Simulation summary

1. Sr₄Zn₃Ga (Pmm2), neutral Sr vacancy (V_Sr) (next to 2 Ga and 5 Zn), 32-atom supercell: rev-vdW-DF2 N(E) within ~0.4 eV of E_F 0.803 states/eV per atom
2. Ta₄Al₅ (I4/mmm), neutral Ta vacancy (V_Ta), 27-atom supercell: HSE06 hybrid DFT N(E) within ~0.4 eV of E_F 0.369 states/eV per atom
3. CsCl-type ScZn, (1 1 0) facet, 4.7 Å thick: DFT-LDA (remark: doubtful: it includes the strain energy of another functional's geometry) surface energy γ 1.73 J m⁻²
4. HfTaS2Se2 (P3m1), neutral S-on-Se antisite (next to 3 Hf), 24-atom cell, from the pure elements: PET-OMat-S (machine-learned potential) (remark: doubtful: it includes the strain energy of another functional's geometry) defect formation energy -0.49 eV
5. SrNiO₃ (Pnma), (0 0 1) facet, 8.0 Å thick: HSE06 hybrid DFT (remark: doubtful: it includes the strain energy of another functional's geometry) surface energy γ 0.58 J m⁻²
6. V3Mo5 (Im-3m), neutral V vacancy, 32-atom cell: r2SCAN meta-GGA N(E) within ~0.4 eV of E_F 0.733 states/eV per atom
7. InGa₆As₃Sb₄ (Imm2), neutral Ga vacancy (V_Ga) (site 4 of 6), 28-site supercell, all Δμ = 0 relative to the elemental phases: PET-OMAD-S (machine-learned potential) defect formation energy 3.02 eV
8. W₆Se₃S (Amm2): rVV10 mean atomic volume 18.3 Å3/atom
9. La₆Ag₅Al (Cmmm), (0 1 0) facet, 8.0 Å thick: BLYP N(E) within ~0.2 eV of E_F 1.111 states/eV per atom
10. Sn₄Ge₄SeSTe₆ (Cm): rev-vdW-DF2 (remark: doubtful: the gap is so narrow that the bands may be inverted) hole conductivity effective mass (directional harmonic mean) 0.261 m0
11. InGa₅Al₂As₈ (R3m), Pb substituting for Al (Pb_Al) (site 1 of 2), 1 out of 6: HSE06 hybrid DFT (remark: doubtful) computed maximum bandgap in the neighbourhood of the Fermi energy 0.397 eV, total spin moment per cell 1 Bohr magnetons
12. Rh₃Bi₂S₂ (I2₁3), neutral native Bi interstitial (Biᵢ), 28-atom supercell: r2SCAN meta-GGA maximum host-atom displacement Δr_max 2.475 Å
13. hcp Au (P63/mmc), (11-20) surface, 7.2 Å film: GGA-PBEsol (remark: doubtful) surface energy γ 1.16 J m⁻² [measured: Au (fcc, Fm-3m): mean surface energy = 1.4 J/m²]
14. In₂S₃ (P1), Te substituting for S (Te_S) (site 2 of 3), 1 out of 21: HSE06+D3(BJ) computed maximum bandgap in the neighbourhood of the Fermi energy 1.657 eV, computed E_LUMO − E_HOMO 1.657 eV [measured: undoped In2S3 (β, I41/amd): band gap = 2.1 eV (indirect)]
15. La2Pd6Sn (P-3m1): GGA-PBEsol K_0 117 GPa
16. Hf₄RhZn (P4/mmm), Nb substituting for Hf (Nb_Hf) (13-fold site), 1 out of 16: PET-MAD-S 1.6 (machine-learned potential) substitutional energy 0.57 eV